Simulation summary

We ran LDA+U on sulvanite-type copper tantalum selenide (+1.6% uniaxial strain along [111]) and found that its me* is 0.97 m_0.
When TlFe2 in No. 65 is calculated with GGA-PBE (remark: not the ground state), the electronic DOS in a window of about ±0.4 eV centered on the Fermi energy is 0.735 states/eV per atom and the largest single-site spin moment (m_max) is 2.524 Bohr magnetons.